compound, space group, case, functional, remark, result
"InGaZnO4 (amorphous, low density, 4.75 g/cm³)", -, "Zn atom (neighbours O at 1.89, 1.93, 2.03 and 2.04 Å; nearest metal In at 2.90 Å; 4.15 Å from the defect) at interstitial H (charge 0; as H on metal; nearest metals In at 2.3 Å, In at 2.5 Å, In at 2.6 Å, Ga at 2.7 Å and In at 2.8 Å)", HSE06 on r2SCAN geometries, a learned potential made the glass; the structure isn't a minimum in HSE06; this form is never the stable one in HSE06, s-like net spin within the atom's PAW radius 0.004 electrons; p contribution to the atom's net spin in its projector augmented-wave (PAW) sphere 0.006 electrons; on-site d spin population (PAW sphere) 0.002 electrons
Rh3Si2Y, P6/mmm, -, r2SCAN meta-GGA, -, lattice parameter along the a axis 5.495 Å; c-axis lattice parameter 3.640 Å